DFT results

GW (G0W0@r²SCAN) run on InAlP2 (I-42d, No. 122), (1 1 0) slab, 4.0 Å slab finished: computed band gap = 3.66 eV [experimental value: Al0.5In0.5P (alloy, F-43m): smallest direct gap 2.61 eV (film, 6e+17 carriers per cm³, p-type cladding layer in laser structure, photoreflectance)]
r²SCAN+SOC run on YScGa (Pnma, No. 62), (0 0 1) slab, 8.2 Å slab finished: density of states within about 0.2 eV of the Fermi level = 1.102 states/eV per atom
HSE run on ErCu2In (Fm-3m) finished: density of states within about 0.2 eV of the Fermi level = 0.262 states/eV per atom, spin polarisation near the Fermi level = -4.53 %, largest spin moment on one atom = 3.029 μB
AM05+SOC run on L12 Pt3Ag (Pm-3m), Ti substituting for Ag, 1 in 8 finished: density of states within about 0.4 eV of the Fermi level = 0.922 states/eV per atom